1. AlMe2Cl adsorbed on dried amorphous SiO2, with strained, exposed Si and 1.4 free OH per nm², adsorbed as the whole molecule, 0.69 per square nanometre: r2SCAN+rVV10 (remark: this method missed its lab check; one small patch, and a learned potential made the glass; the surface is metastable, as it has a lower form; at best metastable, as a reacted form is lower in r2SCAN+rVV10) adsorption energy (against half a free [AlMe2Cl]2 molecule) -1.07 eV